{"compound": "reaction [Ce(C₂H₃O₂)₂(H₂O)₆]⁺ + C₂H₃O₂⁻ ⇌ [Ce(C₂H₃O₂)₃(H₂O)₄] + 2 H₂O in aqueous solution", "system": "ligand, in any protonation state: acetate", "method": "r2SCAN-D4/SMD//B3LYP-D4 with no outer waters", "remark": "the same calculation in ωB97M-V/SMD missed its lab check; the method's mean absolute error on like measurements is 10.1 log units; Ce's f orbital was held fixed, which can move it by several kJ/mol", "log10 of the stability constant at 25 °C": 5.6}
{"compound": "Rh(111) (clean surface)", "system": "ordered monolayer of the carboxylic acid C12H22O2 (R-COOH → RCOO* + ½ H2, R = undec-10-enyl), Γ = 4.6 molecules nm⁻², 2/cell", "method": "r2SCAN+rVV10 on rev-vdW-DF2 geometries", "remark": "not checked against measurements", "monolayer formation energy per molecule from the uncoated substrate and the vapor (negative values favorable) [eV]": -1.90, "bare-substrate work function [eV]": 5.25}
{"compound": "gas-phase dissociation Hf(OMe)4(thf) → Hf(OMe)3(thf) + OCH3", "system": "thf: tetrahydrofuran", "method": "ωB97M-V//ωB97X-D3(BJ)", "remark": "not checked against measurements", "D_0 [eV]": 5.11}
{"compound": "rearranged form of amorphous HfO2 with F", "system": "recoil ejection of O from the surface, kick along the outward normal to the O atom, which has 3 O-Hf bonds to the surface and lies 3.15 Å below the highest atom, 1.19 nm² cell at 0 K", "method": "r2SCAN molecular dynamics", "remark": "not checked against measurements; a learned potential made the glass", "threshold energy for recoil ejection [eV]": 10.5, "threshold recoil energy as a multiple of the removal energy without relaxation": 1.09}
{"compound": "SiO₂ (amorphous, surface OH: 4.1 nm⁻²)", "system": "band of the Si-O stretch of OH bonded to Si (the lower in wavenumber of 2 such; one mode per cell) at the reacting site before the step O-H* + O-SiH3* → (O)2SiH2* + H2 (earlier: SiH3(NiPr2) binds at O-H and loses NiPr2 as HNiPr2), cell covering 1.5 square nanometres", "method": "PBEsol", "remark": "one small patch, and a learned potential made the glass", "avg. bond length (stretching bonds) [Å]": 1.642}
{"compound": "tin segregated at the Mo(110)∥Si-terminated 3C-SiC(111) coincidence interface", "system": "solute coverage 1 atom per 0.84 nm², 6:5 coincidence cell, 19.5° rotation, SiC strained 2.3% and 0.2%", "method": "r2SCAN", "remark": "this method missed its lab check; an idealized interface, with no sites tried inside the SiC", "Rice-Wang change in work of separation per solute atom, solute on the Mo fracture surface (negative if embrittling) [eV]": -2.46, "Δ(2γ_int), solute on the Mo fracture surface [J/m2]": -0.47}
{"compound": "the reaction NH3* → NH2* + H* on Ru(10-15) precovered with 1.2 dmbd per nm²", "system": "1.69 nm² cell, dmbd: 2,3-dimethylbutadiene", "method": "harmonic transition-state theory on rev-vdW-DF2", "remark": "this method missed its lab check on clean surfaces' barriers; any barrier to entering the layer is left out", "log10 of the reactive sticking coefficient at 300 °C, neglecting site blocking by the layer": 0.0}
{"compound": "Si(110), with one H on each top Si atom, then modified (H replaced by F: 2.4 per nm²)", "system": "recoil ejection of F from the surface, kick along the outward normal to the F atom, which has 1 F-Si bond to the surface and is outermost, 1.25 nm² cell at 0 K", "method": "r2SCAN", "r(F–Si) of the bond to the substrate prior to the kick [Å]": 1.63, "Bader partial charge on the recoil fluorine atom before it is kicked [e]": -0.86}
{"compound": "HfSiO₄", "space_group": "I4₁/amd", "system": "substitutional Mn impurity at the Hf site, charge state +1, S = 2, approximately Cs symmetry", "method": "HSE06", "remark": "the ground state is unsure", "net unpaired spin on all hafnium atoms combined [electrons]": -0.01, "net unpaired spin on all manganese atoms combined [electrons]": 3.12, "net unpaired spin on all oxygen atoms combined [electrons]": 0.90, "net unpaired spin on all silicon atoms combined [electrons]": 0.00}
{"compound": "zinc blende GaAs", "space_group": "F4̄3m", "system": "substitutional Sb impurity at the Ga site, spin magnetic moments of 0 and 1 μB in charge states +2 and +1, respectively", "method": "HISS", "remark": "such values missed their lab check", "emission FWHM at 0 K for electron capture in charge state +2 [eV]": 0.15, "luminescence band width at 0 K for capture of a hole by the defect with charge +1 [eV]": 0.15}
{"compound": "C", "space_group": "Fd3̄m", "system": "complex formed by O on a lattice site and O on a lattice site, charge -1, spin 1/2, about Cs symmetry, nucleus: C with 3 C at 1.46 to 1.47 Å, 4.36 Å from the atom with the most spin", "method": "r2SCAN on HSE06 geometries", "remark": "in a test radical the isotropic part was over 25% off the all-electron value", "¹³C isotropic hyperfine parameter a_iso [MHz]": 30.4, "axial component b of the carbon-13 hyperfine tensor (A∥ = a + 2b) [MHz]": 9.97}
{"compound": "Al₃V", "space_group": "I4/mmm", "system": "(101) cleavage, D022 structure, cut plane spacing 0.85 Å, both fracture faces Al-terminated", "method": "r2SCAN", "remark": "r2SCAN probably overstates the clean faces' magnetism", "normal traction Tn at rigid opening δ = 0.15 Å [GPa]": 12.9, "normal traction Tn at rigid opening δ = 0.3 Å [GPa]": 21.1, "normal traction Tn at rigid opening δ = 0.45 Å [GPa]": 25.8, "normal traction Tn at rigid opening δ = 0.6 Å [GPa]": 27.5, "normal traction Tn at rigid opening δ = 0.8 Å [GPa]": 26.3, "normal traction Tn at rigid opening δ = 1.05 Å [GPa]": 22.5}
{"compound": "bare, unpassivated (11̄02) surface of the α polymorph of Al₂O₃", "system": "C atom (in C5H7O2; bonded to O and 2 C; one of 2 alike) of reacted acetylacetone (enol) (split into C5H7O2 (on Al) and H (on O)), surface coverage 0.82 nm⁻²", "method": "HSE06 ΔSCF on r2SCAN+rVV10 geometries", "remark": "other products may be lower; less sure, as electrons probably drifted into a level that the hole pulls down", "C 1s binding energy (referenced to the vacuum level of the adsorbate-free surface, calibrated to one measured line) [eV]": 292.47}
{"compound": "reaction Al(CH3CH(CH2)CH3)2(hfac)* → Al(CH3CH(CH2)CH3)(hfac)* + CH3CH(CH2)CH3* on Al/Cu-terminated η2-CuAl(001) (axes b < c < a)", "system": "hfac: hexafluoroacetylacetonate", "method": "r2SCAN+rVV10//rev-vdW-DF2", "remark": "this method puts whole depositions too far uphill", "reaction energy E_rxn, non-interacting separate adsorbates [eV]": -0.77}
{"compound": "CH₃CH₂OH* → CH₃CH₂O* + H* on Ir(111) at a MeCp precoverage of 1.9 nm⁻²", "system": "1.61 nm² of surface per periodic cell", "method": "harmonic transition-state theory on r2SCAN+rVV10//rev-vdW-DF2", "remark": "the same calculation in rev-vdW-DF2 missed its lab check on clean surfaces' barriers; any barrier to entering the layer is left out", "log10 of the reactive sticking coefficient at 300 °C, neglecting site blocking by the layer": -1.9}
{"compound": "reaction Ti(CH3)2Cp2* → Ti(cyclo[CCHCHCHCH])(CH3)2(Cp)* + H* on Si/Ti-terminated Ti5Si3(0001)", "method": "r2SCAN+rVV10//rev-vdW-DF2", "remark": "the same calculation in rev-vdW-DF2 missed its lab check; run without spin, with rev-vdW-DF2's change with spin added; the program warned about an electronic state; the barrier may be too low, as DFT didn't follow the whole path", "activation energy from the adsorbed reactant [eV]": 0.54, "transition-state energy relative to the gas-phase reactant [eV]": -1.38}
{"compound": "OH⁻-induced splitting of the Si–N bond of the water-solvated silicon nitride cluster Si(OH)₃-NHSiF₃", "system": "3 additional explicit H₂O, etchant at 1 mol L⁻¹, associative reaction path", "method": "ωB97M-V/C-PCM//B3LYP-D4", "remark": "this method missed its lab check; no saddle was found, so a constrained structure stands in for it", "relative free energy of TS2 at 25 °C (Si-N cleavage, separated reactants taken as zero) [kJ/mol]": 32.2}
{"compound": "a-Al₂O₃/a-InGaZnO₄ stack", "system": "Al atom (bonded to 1 F at 1.76 Å and 4 O at 1.78 to 2.03 Å; bonded to the added F; 0.7 Å into the amorphous Al2O3 from the interface) at an O vacancy with added H and F (charge +2; 0.6 Å into the amorphous InGaZnO4 from the interface) in a stack", "method": "PBEsol ΔSCF on HSE06 geometries", "remark": "atoms' shifts narrowly missed their lab check; one small model of the interface; includes a wider rearrangement of the stack; an unsure alignment; the frozen core made Al's shifts 12% off in test molecules", "core-level shift (CLS) of Al 2p from its mean binding energy inside the pristine (defect-free) amorphous Al₂O₃ [eV]": 0.77, "initial-state term of the Al 2p XPS chemical shift, measured from the mean peak position within the amorphous Al₂O₃ layer of the model without the defect [eV]": 0.82, "final-state term in ΔEB(Al 2p), taking the interior mean of the defect-free amorphous Al₂O₃ as zero [eV]": -0.05}
{"compound": "Bi4 supported on 4H-SiC(0001) with one H bonded to every surface Si atom", "system": "without surface reaction", "method": "rev-vdW-DF2", "remark": "the same calculation in r2SCAN+rVV10 missed its lab check", "E(heaped or upright) − E(flat-lying) [eV]": -1.66}
{"compound": "Ta(110) (clean surface)", "system": "ordered monolayer of the alkyne C20H38 (R-C≡CH → RCC* + ½ H2, R = octadecyl), Γ = 5.21 molecules nm⁻², 2/cell", "method": "optB88-vdW on rev-vdW-DF2 geometries", "remark": "not checked against measurements; noisy by about 0.05 eV", "bare-substrate work function [eV]": 4.99}
{"compound": "zinc blende SiGe", "system": "complex formed by O in an interstitial position and a substitutional Sb impurity at the Si site, an ordered alloy, charge -1, atom: Ge with 3 Si at 2.37 to 2.39 Å, 1 Sb at 2.63 Å and 1 O at 2.93 Å, 2.6 Å from the defect", "method": "HSE06 ΔSCF on r2SCAN geometries", "remark": "such values missed their lab check; one k-point can split like atoms by about 0.3 eV", "Ge 2p core-level shift relative to the perfect crystal [eV]": -0.20}
{"compound": "MgO with a hydroxylated (111) face carrying bridging OH at an areal density of 13.1 nm⁻²", "system": "Zn atom (bonded to 2 C, and to O of the surface) of intact adsorbed ZnEt2, surface coverage 1.09 nm⁻²", "method": "HSE06 ΔSCF on r2SCAN+rVV10 geometries", "remark": "not checked against measurements", "Zn 2p3/2 XPS shift relative to Zn bonded to 2 C in diethylzinc vapor [eV]": -3.70}
{"compound": "sphalerite-structure GaN:Fe (8.33 at.% of cations)", "system": "relaxed lattice parameters and positions (zero stress), one Ga₄₄Fe₄N₄₈ SQS, no configurational averaging", "method": "LDA", "remark": "not checked against measurements; an electronic state is unsure", "energy relative to the wurtzite phase [meV per formula unit]": 8.5}
{"compound": "amorphous InGaZnO4 with 6.9 OH per nm²", "system": "band of the Ga-O stretch of O bonded to Ga and Zn (mixed with the motion of the slab's own bonds; Zn-O stretch of O bonded to Ga and Zn; one mode per cell) at the reacting site after the step O-H* + O-ZnEt* → (O)2Zn* + C2H6 (earlier: ZnEt2 binds at O-H and loses Et as C2H6), 1.2 nm² cell", "method": "rev-vdW-DF2", "remark": "such values missed their lab check in r2SCAN+rVV10; one small patch, and a learned potential made the glass; the product may have lower forms", "ω_harm [cm⁻¹]": 597}